Computed values

compound & system & functional & remark & energy required for removal at the least strongly held site found, any ligands being taken from the surface [eV] \\
\hline
4H-SiC(000-1) slab whose top C atoms each carry one H, after adsorbing 1.0 O per nm² & removal of one surface atom as SiO(g), periodic surface cell, 0.98 nm² in area & r2SCAN+rVV10 & not checked against measurements; a rebuilt layer, which a real surface needn't reach; an upper bound; on the hexagonally stacked one of this polytype's two terraces & 9.15 \\
initially bare GaAs(110), after adsorbing 5.9 F per nm² & removal of one surface atom as GaF(g), 1.35 nm² cell & HSE06//r2SCAN+rVV10 & not checked against measurements; a rebuilt layer, which a real surface needn't reach; an upper bound & 2.23 \\
initially clean Rh(100) after adsorption of 20.9 Cl atoms per nm² & removal of one surface atom as RhCl3(g), periodic surface cell, 1.15 nm² in area & RPBE//r2SCAN+rVV10 & not checked against measurements; a rebuilt layer, which a real surface needn't reach; an upper bound; r2SCAN+rVV10's magnetism here may be an artefact & 1.46 \\
initially bare NbN(100) after replacing 2.6 N per nm² with O & removal of one surface atom as NbO2(g), periodic surface cell, 0.78 nm² in area & RPBE//r2SCAN+rVV10 & not checked against measurements; a rebuilt layer, which a real surface needn't reach; an upper bound & 5.75 \\
Si(100)-(2×1):Br (one Br on each dimer atom) with 6.8 Br per nm² replaced by F & removal of one surface atom as SiF2(g), periodic surface cell, 1.18 nm² in area & RPBE//r2SCAN+rVV10 & not checked against measurements; an upper bound & 3.71 \\
restructured form of adsorbate-free C54-TiSi2(001) after adsorbing 11.5 I per nm² & removal of one surface atom as TiI(g), periodic surface cell, 1.57 nm² in area & r2SCAN+rVV10 & not checked against measurements; a rebuilt layer, which a real surface needn't reach; an upper bound & 6.01 \\
fluorinated anatase TiO2 (101) surface bearing 5.2 terminal F/nm² and 5.2 bridging F/nm², after 1.7 O/nm² were each substituted by 2 F & removal of one surface atom as TiF4(g), periodic surface cell, 1.16 nm² in area & rev-vdW-DF2//r2SCAN+rVV10 & not checked against measurements; a rebuilt layer, which a real surface needn't reach; an upper bound & 1.06 \\
initially clean Cu(111) after adsorption of 18.2 Br atoms per nm² & removal of one surface atom as CuBr(g), periodic surface cell, 0.66 nm² in area & rev-vdW-DF2//r2SCAN+rVV10 & not checked against measurements; a lower structure may exist; a rebuilt layer, which a real surface needn't reach; an upper bound; r2SCAN+rVV10's magnetism here may be an artefact & 1.85 \\